Calculated properties

Calculations on NbWSi in Fmmm with r²SCAN yield a density ρ of 11.06 g/cm3, an average distance from each atom to its closest neighbor of 2.564 Å, an a-axis lattice constant of 5.020 Å, a lattice constant b of 8.467 Å, a lattice constant c of 8.618 Å and an average distance from the Nb site to its 15 nearest neighbors of 2.968 Å.
Calculations on RuNiP in P6̄2m with PBEsol yield a density ρ of 9.181 g/cm3, an average distance from each atom to its closest neighbor of 2.241 Å, an a-axis lattice constant of 5.728 Å, a lattice constant c of 3.643 Å and an average distance from the Ru site to its 11 nearest neighbors of 2.605 Å.
With r²SCAN, we obtain for Li₅Pd in P6̄2m a density ρ of 2.429 g/cm3, an average distance from each atom to its closest neighbor of 2.714 Å, an a-axis lattice constant of 4.949 Å, a lattice constant c of 4.549 Å and an average distance from the Li site to its 12 nearest neighbors of 2.845 Å.
With PBEsol, we obtain for TaNiCo in P6₃/mmc a density ρ of 13.15 g/cm3, an average distance from each atom to its closest neighbor of 2.439 Å, an a-axis lattice constant of 4.199 Å, a lattice constant c of 4.937 Å and an average distance from the Ni site to its 14 nearest neighbors of 2.684 Å.
Calculations on MnMoN₂ in P6₃/mmc with r²SCAN (remark: not the ground state) yield a density ρ of 7.346 g/cm3, an average distance from each atom to its closest neighbor of 2.149 Å, an a-axis lattice constant of 2.938 Å, a lattice constant c of 10.82 Å and an average distance from the Mn site to its 6 nearest neighbors of 2.213 Å.
With r²SCAN, we obtain for Pt₅InP in P4/mmm a density ρ of 16.88 g/cm3, an average distance from each atom to its closest neighbor of 2.543 Å, an a-axis lattice constant of 3.964 Å, a lattice constant c of 7.022 Å and an average distance from the In site to its 12 nearest neighbors of 2.854 Å. Experiment gives it a = 3.93, c = 6.95 Å (tetragonal).
Calculations on KLiAl₂Si₂ in P4mm with r²SCAN yield a density ρ of 1.883 g/cm3, an average distance from each atom to its closest neighbor of 2.737 Å, an a-axis lattice constant of 4.065 Å and a lattice constant c of 8.335 Å.
With r²SCAN, we obtain for TaNi₂ in Fd3̄m a density ρ of 13.10 g/cm3, an average distance from each atom to its closest neighbor of 2.510 Å, an a-axis lattice constant of 6.714 Å and an average distance from the Ta site to its 16 nearest neighbors of 2.814 Å.